Calculated properties

P on C's site next to vanadium (V, which isn't a vacancy) on Si's site in 4H-SiC in P63mc (in its lowest form at each charge) was studied in DD-r2SCAN (remark: not checked against measurements), where its algebraically smallest eigenvalue of P_ij, the elastic dipole tensor, in the +1 charge state with E_F at the valence-band edge (positive if the crystal expands) equals 6.4 eV, its intermediate principal component of the defect elastic dipole in charge state +1, Fermi energy at the valence-band maximum, positive for a defect that expands the host equals 26.2 eV and its P_1 in the +1 charge state for E_F = E_v (elastic dipole principal values ordered P_1 ≥ P_2 ≥ P_3, positive for dilatation of the crystal) equals 26.5 eV.

The (Ge_Al–La_Al) defect complex in α-alumina in R-3c, no. 167 (in its lowest form at each charge) was studied in r2SCAN meta-GGA (remark: not checked against measurements), where its algebraically smallest eigenvalue of P_ij, the elastic dipole tensor, in the +1 charge state with E_F at the valence-band edge (positive if the crystal expands) equals 25.7 eV, its intermediate principal component of the defect elastic dipole in charge state +1, Fermi energy at the valence-band maximum, positive for a defect that expands the host equals 34.3 eV and its P_1 in the +1 charge state for E_F = E_v (elastic dipole principal values ordered P_1 ≥ P_2 ≥ P_3, positive for dilatation of the crystal) equals 34.3 eV.

Within HSEsol, the (F_O–In_Hf) defect complex in monoclinic hafnium oxide in P2_1/c, no. 14 (in its lowest form at each charge) (remark: the supercell may bias an open shell's anisotropy; not checked against measurements) is found to have an algebraically smallest eigenvalue of P_ij, the elastic dipole tensor, in the +1 charge state with E_F at the valence-band edge (positive if the crystal expands) of 1.3 eV, an intermediate principal component of the defect elastic dipole in charge state +1, Fermi energy at the valence-band maximum, positive for a defect that expands the host of 4.7 eV and a P_1 in the +1 charge state for E_F = E_v (elastic dipole principal values ordered P_1 ≥ P_2 ≥ P_3, positive for dilatation of the crystal) of 5.6 eV.

Ge on Si's site next to interstitial Li in α-quartz SiO2 in P3221 (in its lowest form at each charge) was studied in DD-r2SCAN (remark: not checked against measurements), where its algebraically smallest eigenvalue of P_ij, the elastic dipole tensor, in the -1 charge state with E_F at the valence-band edge (positive if the crystal expands) equals 1.3 eV, its intermediate principal component of the defect elastic dipole in charge state -1, Fermi energy at the valence-band maximum, positive for a defect that expands the host equals 8.4 eV and its P_1 in the -1 charge state for E_F = E_v (elastic dipole principal values ordered P_1 ≥ P_2 ≥ P_3, positive for dilatation of the crystal) equals 15.1 eV.

The (C_Si–Zn_Si) defect complex in diamond cubic silicon (in its lowest form at each charge) was studied in HSE06 hybrid DFT, where its algebraically smallest eigenvalue of P_ij, the elastic dipole tensor, in the -1 charge state with E_F at the valence-band edge (positive if the crystal expands) equals -18.9 eV, its intermediate principal component of the defect elastic dipole in charge state -1, Fermi energy at the valence-band maximum, positive for a defect that expands the host equals -12.2 eV and its P_1 in the -1 charge state for E_F = E_v (elastic dipole principal values ordered P_1 ≥ P_2 ≥ P_3, positive for dilatation of the crystal) equals -8.6 eV.